[HSE06] ZrIrAgAl [F-43m, No. 216]: lowest zone-center optical phonon frequency (negative if imaginary) = 62.56 cm⁻¹
[HSE06] Ta2NiIrPt2Zn2 [C222, No. 21], +1.6% equibiaxial strain in (001): lowest zone-center optical phonon frequency (negative if imaginary) = 62.75 cm⁻¹
[HSE06] InScCu2O2Te2 [P4mm, No. 99], under 15 GPa: lowest zone-center optical phonon frequency (negative if imaginary) = 80.69 cm⁻¹
[r²SCAN] BaIn2Ga2 [I4/mmm, No. 139], under 6 GPa: lowest zone-center optical phonon frequency (negative if imaginary) = 52.77 cm⁻¹